First-principles data

Within MACE-MPA-0 (machine-learned potential), SrHfN2O8 [#147] is found to have a formation enthalpy of -1.45 eV atom⁻¹.
Al3Te4 [#12] (lattice parameters set to Sc3Te4 values) was studied in rMS-RPBEl, where its theoretical band-gap energy equals 0.00 eV.